Calculated properties

Formula & Space group & Case & Method & Remark & E$_{surf}$ [J m-2] \\
\hline
PtPS & P213 & (110) surface, 8.2 Å film & DFT-PBEsol & - & 0.8 \\
MoPt$_2$ & No. 71 & (110) slab, thickness t = 6.8 Å & PET-OMat-S (machine-learned potential) & - & 2.0 \\
AgOSeY & No. 166 & (11-20) slab, thickness t = 3.9 Å & DFT-r2SCAN & - & 0.6 \\
Cu$_4$Ni$_2$Sc & No. 139 & (101) slab, thickness t = 3.7 Å & DFT-HSE06 & doubtful: it includes the strain energy of another functional's geometry & 1.7 \\